GGA-PBEsol run on LaNiCuGa (space group R3m, rhombohedral) finished: θD from elastic constants = 269.3 K
HISS run on Co7Pd4Ni3 (space group P3m1), Pt substituting for Pd (site 4 of 4), 25% Pt finished: electronic DOS in a window of about ±0.4 eV centered on the Fermi energy = 0.273 states/eV per atom, DOS spin polarization near EF = -19.37 %, net spin magnetic moment per cell = 18.35 μB, largest local spin magnetic moment μ_spin = 2.386 μB
GGA-PBEsol run on Au₃TaSe₃S (space group R3m, rhombohedral) finished: K0 = 37 GPa
r2SCAN meta-GGA run on Co₂VSi₂ (space group I4/mmm, tetragonal) finished: volume = 12 Å3/atom
HSE06 hybrid DFT run on AgAlSiTe4 (space group I-4) finished: single-crystal elastic constant C44 = 25.37 GPa, VRH Poisson's ratio = 0.236, speed of sound (longitudinal, polycrystalline) = 3.183 km/s, vt (polycrystal) = 1.872 km/s, θD from elastic constants = 196.7 K
HSE06 hybrid DFT run on MgCd₂HgS₄ (space group I-42m, tetragonal), point defect Be_Mg, substitution level 1/4 finished: calculated largest energy gap near the Fermi level = 2.174 eV, calculated HOMO-LUMO gap = 2.174 eV
MS-B86bl run on Sc3Se2S (space group Immm), (001) surface, 5.7 Å film finished: electronic DOS in a window of about ±0.2 eV centered on the Fermi energy = 0.483 states/eV per atom
GGA-PBEsol run on Mo2Al (space group P-3m1), (10-11) surface, 11.0 Å film finished: work function = 4.0 eV
GGA-PBEsol run on Ba₂ZnAl (space group R3m, rhombohedral) finished: volume = 38 Å3/atom
MS-PBEl run on ordered Sc₃Ga₀.₂₅Al₀.₇₅ (space group P4/mmm, tetragonal) finished: electronic DOS in a window of about ±0.4 eV centered on the Fermi energy = 1.253 states/eV per atom
v2-sregTM run on Au₅Ag₂In₆Sb₂ (space group P1, triclinic), point defect Pb_In (site 4 of 6), substitution level 1/12 finished: electronic DOS in a window of about ±0.4 eV centered on the Fermi energy = 0.330 states/eV per atom
PET-OMAD-S (machine-learned potential) run on Hf3N (space group R-3c) finished: K0 = 142 GPa
SevenNet-0 (machine-learned potential) run on titanium monotelluride (TiTe) (space group Pnma, orthorhombic), point defect Cl_Te, substitution level 1/16 finished: substitution energy E_sub = 0.2 eV
GGA-PBEsol run on CdZn2S3 (space group R3m), (11-20) surface, 5.8 Å film finished: specific surface energy = 0.5 J/m^2
PET-OMAD-S (machine-learned potential) run on Hf₂In₄Ga (space group P4/mbm, tetragonal) finished: K0 = 81 GPa
DFT-LDA run on cubic gallium(III) arsenide finished: calculated largest energy gap near the Fermi level = 0.429 eV, calculated HOMO-LUMO gap = 0.429 eV; vs expt.: band gap = 1.43 eV (sphalerite, at Γ)
GGA-PBEsol run on ZrNiGa (space group P-62m, hexagonal) finished: electronic DOS in a window of about ±0.4 eV centered on the Fermi energy = 0.502 states/eV per atom
PET-OMat-S (machine-learned potential) run on Y₃RhGa₃Si₂ (space group P-62m, hexagonal) finished: volume = 19 Å3/atom
HSE06 hybrid DFT run on MgNb₂Ir₂ (space group P4/mbm, tetragonal), point defect Ta_Nb, substitution level 1/12 finished: substitution energy E_sub = -0.1 eV
PET-OMat-S (machine-learned potential) run on TiRuO₃ (space group R-3, rhombohedral), neutral point defect V_Ti, 40-atom simulation cell, with respect to the elemental phases finished: defect formation energy = 4.5 eV
GGA-PBEsol run on LaCoPdSb₂ (space group P4/nmm, tetragonal) finished: electronic DOS in a window of about ±0.2 eV centered on the Fermi energy = 0.492 states/eV per atom, G_Hill = 44.40 GPa, VRH-averaged elastic modulus E = 118.2 GPa, single-crystal elastic constant C11 = 181.1 GPa, single-crystal elastic constant C12 = 70.44 GPa, single-crystal elastic constant C13 = 91.43 GPa
DFT-LDA run on alpha-gallia, point defect Hf_Ga, 6.25% Hf doping finished: calculated largest energy gap near the Fermi level = 2.665 eV, calculated HOMO-LUMO gap = 0.000 eV; vs expt.: undoped Ga2O3 (α, corundum, R-3c): band gap = 5.1 eV
DFT-LDA run on ZrCoCu₂ (space group I4/mmm, tetragonal), neutral point defect Bᵢ, 36-atom simulation cell finished: electronic DOS in a window of about ±0.4 eV centered on the Fermi energy = 0.443 states/eV per atom
r2SCAN+SOC run on Zr2RuGa3 (space group P63/mmc), neutral Ru-on-Zr antisite, 36-atom cell, from the pure elements (remark: doubtful: it includes the strain energy of another functional's geometry) finished: defect formation energy = 0.6 eV